First-principles data

With HSE06 hybrid DFT, we obtain for VCu3 (Pm-3m) a formation enthalpy of 0.05 eV atom⁻¹.
Calculations on RbNa2BN2 (I4/mmm) (at the lattice parameters of KNa2BN2) with DD-r2SCANH yield a calculated lowest direct bandgap of 5.355 eV.